DFT results

PBEsol gives tetragonal BaZn2Sn2 (P4/nmm) ((001) plane strained biaxially by +1%) a computed bandgap of 0.0 eV.